Simulation summary

r2SCAN+rVV10 predicts that defect chalcopyrite magnesium gallium selenide has a V/N of 25.1 Å^3/atom.

DFT (r2SCAN) gives orthorhombic LaThAl3 in Cmcm, no. 63 a V/N of 26.0 Å^3/atom.